DFT results

[derived from HSE06 and from r2SCAN's bands fitted to HSE06's (with spin-orbit coupling)] CuBe2BS4 [I-4, no. 82], temperature: 300, bands: hse06, carriers: holes, doping: 19: calculated band gap with SOC = 3.04 eV
[the Bethe-Salpeter equation (on r2SCAN's bands)] Na32PdO15 [Im-3m], gap: G0W0: lowest singlet exciton binding energy from the Bethe–Salpeter equation = 0.890 eV, first bright exciton's total oscillator strength = 1.06 per nm³, lowest bright exciton oscillator strength for optimally polarised light = 1.1 per nm³, singlet–triplet exchange splitting of the lowest exciton = 660.1 meV